First-principles data

Calculations on Cs4Ca2Te3S (space group Cm) with DFT-r2SCAN yield an average volume per atom of 47.4 Å³/atom.
Calculations on Rb2PtSe2 (space group No. 71) (ε_biax = +3.6% in the (100) plane) with DFT-PBEsol yield an average volume per atom of 30.4 Å³/atom.
Calculations on CaAg2In (space group Fm-3m) with DFT-r2SCAN yield an average volume per atom of 21.5 Å³/atom.
With DFT-PBEsol, we obtain for Co2Ni2GeSi (space group P4mm) an average volume per atom of 11.3 Å³/atom.